Computed values

Compound  System  Theory  Remark  Energy of solution per Ba ion, rock-salt BaO taken up, monoclinic HfO₂ given off [eV per Ba]
free-standing (100) slab of polar orthorhombic (Pca21) Hf₀.₅Zr₀.₅O₂ with 6 cation layers  polar axis c, Hf and Zr in alternate planes, 1×2 cell, bare, doped with 1 Ba for Hf and 1 O vacancy per 51 Å² cell, dopants in the outermost cation layer at the face with the lower vacuum level before doping  one-shot HSE06 on r2SCAN+rVV10 orbitals and geometries  not checked against measurements  -1.191